## a 2-atom Mg cluster on monolayer 1T-SnS2, lowest form found, including any reaction with the surface
r2SCAN+rVV10 results
remark: it reacts with the surface, and a lower structure may well be missing
minimum Mg–Mg distance within the cluster: 3.63 Å
shortest interatomic distance to S in the surface: 2.37 Å
Bader net charge on the supported cluster (positive = electron-deficient): 3.31 e
μ_spin(cluster), Hirshfeld: 0.0 μB
adhesion energy from a single-point free-cluster reference at the supported geometry (positive if bound): 4.97 eV

## Mg_6 on Ru(0001) with 1 ML of H in fcc hollows, lowest-energy flat-lying configuration
r2SCAN+rVV10 results
minimum Mg–Mg distance within the cluster: 2.97 Å
shortest interatomic distance to H in the surface: 2.04 Å
Bader net charge on the supported cluster (positive = electron-deficient): 5.24 e
μ_spin(cluster), Hirshfeld: 0.0 μB
adhesion energy from a single-point free-cluster reference at the supported geometry (positive if bound): 9.21 eV

## Mg_5 on bare CoSi2(111) terminated by a Si-Co-Si trilayer, lowest-energy flat-lying configuration
r2SCAN+rVV10 results
minimum Mg–Mg distance within the cluster: 2.83 Å
shortest interatomic distance to Co in the surface: 2.53 Å
Bader net charge on the supported cluster (positive = electron-deficient): 6.19 e
μ_spin(cluster), Hirshfeld: 0.1 μB
adhesion energy from a single-point free-cluster reference at the supported geometry (positive if bound): 11.44 eV